DFT-r2SCAN gives K6Hg3O (space group C2/m) (at 2 GPa) a calculated band gap of 0.00 eV. HSEsol predicts that LaLuAg2Cu2Zn6 (space group Imm2) (-1.6% (010) biaxial strain) has a near-Fermi-level density of states (DOS, window half-width ≈ 0.4 eV) of 0.364 states/eV per atom, a strain energy per atom of 4.999 meV per atom and an average of the two in-plane principal stresses (tension taken as positive) of -3.049 GPa. DFT (LDA) gives brookite titanium dioxide a calculated minimum direct band gap of 2.229 eV. Measurements on it find a band gap of 3.2 eV (brookite, direct). DFT-PBEsol gives CsTlPdS2 (space group Cm) a maximum zone-centre vibrational frequency of the computational cell of 324.5 cm^-1.